{"formula": "cubic HfOS (hafnium oxysulfide)", "sg": "P2₁3", "xc": "PBE", "B_0 [GPa]": 138}
{"formula": "hexagonal Al₆Ru₄YEu", "sg": "P6/mmm", "case": "under +2.25% shear between [1-100] and [0001]", "xc": "PBEsol", "net spin moment [μB/atom]": 0.60}
{"formula": "rhombohedral WNi₂CoO₆", "sg": "R3", "case": "at a pressure of 8 GPa", "xc": "PBEsol+U", "net spin moment [μB/atom]": 0.30}
{"formula": "monoclinic Ag₂Cs₂SiGeO₆", "sg": "C2", "xc": "r2SCAN", "harmonic mean of the directional hole effective masses [m_e]": 1.225}
{"formula": "Nb2WVO8", "sg": "C2/m", "xc": "MACE-MPA-0 (machine-learned potential)", "remark": "not the ground state; doubtful: it relaxed to a cell whose proportions differ from the given one's by over 8%; without LO-TO splitting", "highest Γ-point phonon frequency [cm^-1]": 605}
{"formula": "hexagonal Ti₃P₂S₃", "sg": "P-62m", "xc": "r2SCAN", "N(E) within ~0.2 eV of E_F [states/eV per atom]": 0.204}
{"formula": "rhombohedral C₂GeSi", "sg": "R3m", "xc": "PBE", "E_form [eV atom⁻¹]": 0.12}
{"formula": "hcp iron", "case": "under +3.38% shear between [1-100] and [11-20]", "xc": "PET-OMat-S (machine-learned potential)", "strain energy [meV/atom]": 5.067, "tangential stress [GPa]": 4.685}
{"formula": "rock-salt ZrN", "sg": "Fm-3m", "xc": "PBE", "elastic tensor component C44 [GPa]": 116.4, "ν_VRH": 0.252, "longitudinal wave velocity of the polycrystalline aggregate [km s⁻¹]": 7.891, "polycrystalline shear wave velocity [km s⁻¹]": 4.542, "θ_D from elastic constants [K]": 653.4, "experiment": "C44 138 GPa (rock salt), Poisson's ratio 0.25, Debye temperature 515 K (B1, calorimetric, computed per mole of metal atoms, not per mole of all atoms, low-temperature specific heat)"}
{"formula": "NbTaPdS₆", "case": "2D sheet", "xc": "PBEsol", "a [Å]": 3.229, "unit-cell parameter b [Å]": 17.99, "average nearest-neighbor distance [Å]": 2.393, "vertical height h between the lowest and highest atoms [Å]": 3.661, "shortest bond length from Nb to its first coordination sphere [Å]": 2.462, "maximum first-shell Nb–neighbour separation r_max [Å]": 2.590}
{"formula": "orthorhombic Ti₃Pb₂BaO₉", "sg": "Cmmm", "xc": "r2SCAN", "atomic volume [Å3/atom]": 12.4}
{"formula": "tetragonal TaInCa₂O₆", "sg": "P4/mmm", "xc": "PBE", "a [Å]": 4.065, "c lattice constant [Å]": 8.255, "density ρ [g/cm³]": 5.744, "average nearest-neighbor distance [Å]": 2.135}
{"formula": "orthorhombic Ni₂PdPt₃Co₂", "sg": "Pmm2", "case": "(100) biaxial strain, ε = -2%", "xc": "PBE", "a [Å]": 3.835, "unit-cell parameter b [Å]": 3.744, "c lattice constant [Å]": 7.353, "density ρ [g/cm³]": 14.58, "average nearest-neighbor distance [Å]": 2.581, "shortest bond length from Pd to its first coordination sphere [Å]": 2.611}
{"formula": "trigonal AlGa₂As₃", "sg": "P3m1", "case": "(0001) biaxial strain, ε = +3%", "xc": "GW (G₀W₀@PBE)", "computed band-gap energy [eV]": 0.70}
{"formula": "tetragonal Zr₂SrBaO₆", "sg": "P4/mmm", "case": "(001) biaxial strain, ε = +3.6%", "xc": "r2SCAN", "computed band-gap energy [eV]": 3.50}
{"formula": "monoclinic NbScY₂O₇", "sg": "Cm", "case": "(010) biaxial strain, ε = -1.2%", "xc": "PET-OMAD-S (machine-learned potential)", "strain energy [meV/atom]": 2.270, "avg. in-plane stress (+ = tension) [GPa]": -1.971}
{"formula": "orthorhombic TiHfSi₄", "sg": "Amm2", "case": "uniaxial ε_[100] = +2.4%, ε_⊥ = 0", "xc": "PBEsol", "average nearest-neighbor distance [Å]": 2.550, "shortest bond length from Si to its first coordination sphere [Å]": 2.427, "maximum first-shell Si–neighbour separation r_max [Å]": 2.782}
{"formula": "δ-titanium nitride", "xc": "PBE", "remark": "without LO-TO splitting", "highest Γ-point phonon frequency [cm^-1]": 506}
{"formula": "cubic FeVP", "sg": "F-43m", "xc": "AM05", "atomic volume [Å3/atom]": 12.2}
{"formula": "rhombohedral NbTaLi₂O₆", "sg": "R-3", "case": "at a pressure of 8 GPa", "xc": "HSE06@PBE", "remark": "doubtful: the k-points may have missed a band edge, or a crossing of bands", "computed band-gap energy [eV]": 4.95}
{"formula": "orthorhombic VIr₂RuO₈", "sg": "Cmm2", "case": "lattice fixed to that of RuIr₂NbO₈", "xc": "revPBE", "computed band-gap energy [eV]": 0.00}
{"formula": "tetragonal GeSi₂", "sg": "I-4m2", "xc": "GW (G₀W₀@PBE)", "computed band-gap energy [eV]": 1.00}
{"formula": "trigonal WCrN₂", "sg": "P-3m1", "case": "-1% [0001] uniaxial strain", "xc": "PBEsol", "remark": "doubtful", "a [Å]": 2.780, "c lattice constant [Å]": 5.335, "density ρ [g/cm³]": 12.27, "average nearest-neighbor distance [Å]": 2.058, "shortest bond length from W to its first coordination sphere [Å]": 2.148, "maximum first-shell W–neighbour separation r_max [Å]": 2.148}
{"formula": "monoclinic Ta₂HfC₃", "sg": "P2₁/m", "xc": "PET-OMAD-S (machine-learned potential)", "atomic volume [Å3/atom]": 11.3}
{"formula": "PdNi3Ge4", "sg": "Pm", "xc": "r2SCAN", "remark": "doubtful: it includes the strain energy of another functional's geometry", "E_form [eV atom⁻¹]": -0.29}
{"formula": "Zr3Si3N8", "sg": "P-6", "case": "on the lattice of Ge3Si3N8", "xc": "PBE", "average nearest-neighbor distance [Å]": 1.786, "avg. NN distance at the Zr site (4 neighbors) [Å]": 2.035}
{"formula": "monoclinic Al₈Cu₃Rh", "sg": "C2", "xc": "LDA", "atomic volume [Å3/atom]": 14.4}
{"formula": "rhombohedral ZnHgSSe", "sg": "R3m", "xc": "PBE", "atomic volume [Å3/atom]": 25.1}
{"formula": "Mn3FePd3Ni", "sg": "Imm2", "xc": "PBEsol", "remark": "not the ground state", "net spin moment [μB/atom]": 2.01}
{"formula": "rhombohedral Cu₂Ni₂Co", "sg": "R-3m", "xc": "EAM (force field)", "B_0 [GPa]": 146}
{"formula": "monoclinic Cu₂NiPt", "sg": "C2/m", "case": "(010) biaxial strain, ε = +1.5%", "xc": "PBE", "maximum first-shell Ni–neighbour separation r_max [Å]": 2.671, "out-of-plane strain ε_⊥ for the (010) orientation [%]": -1.111}
{"formula": "orthorhombic Ni₃Pd₂RuSi₃", "sg": "Amm2", "case": "(001) biaxial strain, ε = +3%", "xc": "SevenNet-l3i5 (machine-learned potential)", "strain energy [meV/atom]": 14.40, "avg. in-plane stress (+ = tension) [GPa]": 6.013}